Simulation summary

NiPt<sub>2</sub>CoFe<sub>2</sub> (P4mm) by PBEsol → transverse speed of sound in a polycrystal 2.834 km/s, elastic Debye temperature 405.9 K
Zr3Ir6FeCo2 (C2/m) by PET-OMat-S (machine-learned potential) (remark: not the ground state) → transverse speed of sound in a polycrystal 2.795 km/s, elastic Debye temperature 376.6 K
IrRh3P4S4 (R3) by MACE-MPA-0 (machine-learned potential) → transverse speed of sound in a polycrystal 3.786 km/s, elastic Debye temperature 499.6 K
AlGaMgSeSTe<sub>2</sub> (P1) by SevenNet-0 (machine-learned potential) → transverse speed of sound in a polycrystal 1.798 km/s, elastic Debye temperature 195.6 K